According to WC, Ba$_2$Pt$_2$Au$_2$BiAsSb$_2$ (Pm, #6) (remark: doubtful: it includes the strain energy of another functional's geometry) has an enthalpy of formation of -0.69 eV atom⁻¹. According to r2SCAN meta-GGA, Ti$_3$Fe$_5$RuSi$_3$ (Imm2, #44) has an enthalpy of formation of -0.58 eV atom⁻¹. At the PET-MAD-S 1.6 (machine-learned potential) level, KCd$_2$Zn$_2$As$_3$ (R$\bar{3}$m, #166) shows an enthalpy of formation of -0.37 eV atom⁻¹. According to r2SCAN meta-GGA, Ti$_7$FeCo$_5$ (Cm, #8) (remark: doubtful) has an enthalpy of formation of -0.23 eV atom⁻¹. At the DFT-LDA level, a sheet of TaMoS3Se (Pmc21) (1 layer) (remark: doubtful: it includes the strain energy of another functional's geometry) shows an enthalpy of formation of -1.00 eV atom⁻¹. According to DFT (PBEsol), Ba2ZnSi2O7 (C2/c) (remark: doubtful: it includes the strain energy of another functional's geometry) has an enthalpy of formation of -2.82 eV atom⁻¹. At the PET-OMat-S (machine-learned potential) level, Pd$_2$Cu$_7$Al$_2$Sn (Imm2, #44) shows an enthalpy of formation of -0.26 eV atom⁻¹. According to WC, BaAg$_2$O$_2$ (I4$_1$/amd, #141) (remark: doubtful: it includes the strain energy of another functional's geometry) has an enthalpy of formation of -1.14 eV atom⁻¹.